Within r²SCAN+U, tetragonal InGeWO₆ in No. 102 is found to have a phonon cutoff frequency of 836 cm⁻¹, a first moment of the normalized phonon density of states of 392 cm⁻¹, a θD (from mean phonon frequency) of 752 K, a largest frequency gap in the phonon band structure of 22 cm⁻¹, a ZPVE of 72.9 meV atom⁻¹ and a constant-volume specific heat capacity at 298 K of 0.352 kJ/(kg K). monoclinic lead titanium oxide PbTi₃O₇ in No. 11 was studied in r²SCAN, where its phonon cutoff frequency equals 926 cm⁻¹, its highest zone-center longitudinal optical phonon frequency equals 906 cm⁻¹, its first moment of the normalized phonon density of states equals 355 cm⁻¹, its θD (from mean phonon frequency) equals 681 K, its largest frequency gap in the phonon band structure equals 0 cm⁻¹ and its ZPVE equals 66.1 meV atom⁻¹. tetragonal manganese gallium germanide Mn₂GaGe in No. 107 was studied in r²SCAN, where its phonon cutoff frequency equals 268 cm⁻¹, its first moment of the normalized phonon density of states equals 165 cm⁻¹, its θD (from mean phonon frequency) equals 316 K, its largest frequency gap in the phonon band structure equals 0 cm⁻¹, its ZPVE equals 30.6 meV atom⁻¹ and its constant-volume specific heat capacity at 298 K equals 0.373 kJ/(kg K). Cu3PtO6 in R3 was studied in r²SCAN (remark: may be too low, without LO-TO splitting), where its phonon cutoff frequency equals 622 cm⁻¹.